DFT results

Q: What does r2SCAN give for HfLaN<sub>2</sub> (No. 166)?
A: The energy width ΔE of the transparent range above the lowest plasmon resonance is 0.00 eV, the width of the photon-energy range with indefinite permittivity is 0.00 eV, the CIELAB chroma C*<sub>ab</sub> is 25, the CIELAB lightness is 48, the a* is 25 and the yellowness (b*) is 3.

Q: What does r2SCAN+rVV10 give for Sr3NdGe4O12 (Im-3m)?
A: The energy width ΔE of the transparent range above the lowest plasmon resonance is 4.40 eV, the width of the photon-energy range with indefinite permittivity is 0.00 eV, the CIELAB chroma C*<sub>ab</sub> is 21, the CIELAB lightness is 17, the a* is -4 and the yellowness (b*) is -20.

Task: estimate the r2SCAN result for ZnHf2S4 (Fd-3m).
Answer: energy width ΔE of the transparent range above the lowest plasmon resonance 1.01 eV and average C<sub>abs</sub>/V of a small sphere in water (λ = 700–1350 nm) 29.9 μm² per μm³

Q: What does r2SCAN give for AgCa<sub>4</sub>O<sub>5</sub> (No. 87)?
A: The energy width ΔE of the transparent range above the lowest plasmon resonance is 2.73 eV, the width of the photon-energy range with indefinite permittivity is 1.23 eV, the CIELAB chroma C*<sub>ab</sub> is 19, the CIELAB lightness is 39, the a* is -6 and the yellowness (b*) is 18.

Q: What does r2SCAN+rVV10 give for Cu<sub>4</sub>MgLi<sub>7</sub>Ge<sub>3</sub>Si (No. 215)?
A: The energy width ΔE of the transparent range above the lowest plasmon resonance is 0.54 eV, the width of the photon-energy range with indefinite permittivity is 0.00 eV, the CIELAB chroma C*<sub>ab</sub> is 57, the CIELAB lightness is 47, the a* is 51 and the yellowness (b*) is -25.

Q: What does r2SCAN give for Mo<sub>3</sub>NaTe<sub>3</sub> (No. 176)?
A: The energy width ΔE of the transparent range above the lowest plasmon resonance is 0.63 eV, the width of the photon-energy range with indefinite permittivity is 0.29 eV, the CIELAB chroma C*<sub>ab</sub> is 4, the CIELAB lightness is 70, the a* is 1 and the yellowness (b*) is -4.

Task: estimate the r2SCAN result for Cu<sub>2</sub>SCl (No. 115).
Answer: energy width ΔE of the transparent range above the lowest plasmon resonance 0.09 eV, width of the photon-energy range with indefinite permittivity 0.40 eV, CIELAB chroma C*<sub>ab</sub> 7, CIELAB lightness 45, a* -7 and yellowness (b*) 2

Q: What does r2SCAN give for Tb<sub>5</sub>P<sub>2</sub>S<sub>3</sub> (No. 71)?
A: The energy width ΔE of the transparent range above the lowest plasmon resonance is 0.04 eV, the width of the photon-energy range with indefinite permittivity is 0.00 eV, the CIELAB chroma C*<sub>ab</sub> is 28, the CIELAB lightness is 41, the a* is 25 and the yellowness (b*) is -13.

Task: estimate the r2SCAN+rVV10 result for Hf<sub>4</sub>MgS<sub>8</sub> (No. 216).
Answer: energy width ΔE of the transparent range above the lowest plasmon resonance 0.00 eV, width of the photon-energy range with indefinite permittivity 0.00 eV, CIELAB chroma C*<sub>ab</sub> 13, CIELAB lightness 50, a* -1 and yellowness (b*) -13

Q: What does r2SCAN+rVV10 give for Y<sub>3</sub>LiNaTe<sub>2</sub>Se<sub>3</sub> (No. 160)?
A: The energy width ΔE of the transparent range above the lowest plasmon resonance is 0.01 eV, the width of the photon-energy range with indefinite permittivity is 0.62 eV, the CIELAB chroma C*<sub>ab</sub> is 23, the CIELAB lightness is 51, the a* is 23 and the yellowness (b*) is -4.

Task: estimate the r2SCAN result for Zr<sub>2</sub>MgS<sub>4</sub> (No. 227).
Answer: energy width ΔE of the transparent range above the lowest plasmon resonance 1.28 eV, width of the photon-energy range with indefinite permittivity 0.00 eV, CIELAB chroma C*<sub>ab</sub> 20, CIELAB lightness 38, a* -3 and yellowness (b*) -19

Q: What does r2SCAN give for C<sub>17</sub>H<sub>50</sub>Br (No. 1)?
A: The energy width ΔE of the transparent range above the lowest plasmon resonance is 7.20 eV, the width of the photon-energy range with indefinite permittivity is 0.74 eV, the CIELAB chroma C*<sub>ab</sub> is 39, the CIELAB lightness is 45, the a* is 5 and the yellowness (b*) is 38.

Task: estimate the r2SCAN result for BaTeF (No. 129).
Answer: energy width ΔE of the transparent range above the lowest plasmon resonance 0.53 eV, width of the photon-energy range with indefinite permittivity 2.72 eV, CIELAB chroma C*<sub>ab</sub> 8, CIELAB lightness 85, a* -2 and yellowness (b*) 8

Q: What does r2SCAN+rVV10 give for Al<sub>3</sub>Se<sub>4</sub> (No. 166)?
A: The energy width ΔE of the transparent range above the lowest plasmon resonance is 1.31 eV, the width of the photon-energy range with indefinite permittivity is 0.89 eV, the CIELAB chroma C*<sub>ab</sub> is 17, the CIELAB lightness is 46, the a* is 0.00 and the yellowness (b*) is -17.

Q: What does r2SCAN give for Ta<sub>3</sub>Sr<sub>2</sub>KO<sub>9</sub> (No. 164)?
A: The energy width ΔE of the transparent range above the lowest plasmon resonance is 2.98 eV, the width of the photon-energy range with indefinite permittivity is 0.00 eV, the CIELAB chroma C*<sub>ab</sub> is 89, the CIELAB lightness is 56, the a* is 62 and the yellowness (b*) is 64.

Task: estimate the r2SCAN+rVV10 result for SnAgPdMg<sub>2</sub>Sb (No. 25).
Answer: energy width ΔE of the transparent range above the lowest plasmon resonance 0.00 eV, width of the photon-energy range with indefinite permittivity 0.00 eV, CIELAB chroma C*<sub>ab</sub> 38, CIELAB lightness 55, a* 31 and yellowness (b*) -23

Q: What does r2SCAN+rVV10 give for Tm<sub>3</sub>S<sub>4</sub> (No. 139)?
A: The energy width ΔE of the transparent range above the lowest plasmon resonance is 0.96 eV, the width of the photon-energy range with indefinite permittivity is 0.31 eV, the CIELAB chroma C*<sub>ab</sub> is 14, the CIELAB lightness is 42, the a* is -5 and the yellowness (b*) is -13.

Q: What does r2SCAN give for LiPd2Al4 (Fd-3m)?
A: The energy width ΔE of the transparent range above the lowest plasmon resonance is 0.00 eV, the width of the photon-energy range with indefinite permittivity is 0.00 eV, the CIELAB chroma C*<sub>ab</sub> is 41, the CIELAB lightness is 80, the a* is 25 and the yellowness (b*) is 33.

Q: What does r2SCAN give for GaCu<sub>3</sub>S<sub>4</sub> (No. 215)?
A: The energy width ΔE of the transparent range above the lowest plasmon resonance is 0.39 eV, the width of the photon-energy range with indefinite permittivity is 0.00 eV, the CIELAB chroma C*<sub>ab</sub> is 19, the CIELAB lightness is 29, the a* is 17 and the yellowness (b*) is -9.

Q: What does r2SCAN+rVV10 give for Pd<sub>4</sub>Mg<sub>4</sub>Li<sub>2</sub>GeSb<sub>3</sub> (No. 35)?
A: The energy width ΔE of the transparent range above the lowest plasmon resonance is 0.00 eV, the width of the photon-energy range with indefinite permittivity is 0.00 eV, the CIELAB chroma C*<sub>ab</sub> is 25, the CIELAB lightness is 55, the a* is -12 and the yellowness (b*) is -22.

Q: What does r2SCAN give for InCa<sub>4</sub>O<sub>5</sub> (No. 87)?
A: The energy width ΔE of the transparent range above the lowest plasmon resonance is 1.94 eV, the width of the photon-energy range with indefinite permittivity is 1.49 eV, the CIELAB chroma C*<sub>ab</sub> is 7, the CIELAB lightness is 38, the a* is 3 and the yellowness (b*) is -6.

Task: estimate the r2SCAN+rVV10 result for In<sub>2</sub>CaSe<sub>3</sub> (No. 164).
Answer: energy width ΔE of the transparent range above the lowest plasmon resonance 0.95 eV, width of the photon-energy range with indefinite permittivity 0.08 eV, CIELAB chroma C*<sub>ab</sub> 16, CIELAB lightness 57, a* 1 and yellowness (b*) -16

Q: What does r2SCAN+rVV10 give for Ag<sub>3</sub>Rb<sub>12</sub>O<sub>5</sub> (No. 150)?
A: The energy width ΔE of the transparent range above the lowest plasmon resonance is 0.78 eV, the width of the photon-energy range with indefinite permittivity is 0.40 eV, the CIELAB chroma C*<sub>ab</sub> is 25, the CIELAB lightness is 27, the a* is 17 and the yellowness (b*) is -18.

Q: What does r2SCAN give for Y3Sc4Se8 (R-3m)?
A: The energy width ΔE of the transparent range above the lowest plasmon resonance is 0.00 eV, the width of the photon-energy range with indefinite permittivity is 0.00 eV, the CIELAB chroma C*<sub>ab</sub> is 29, the CIELAB lightness is 38, the a* is 27 and the yellowness (b*) is -10.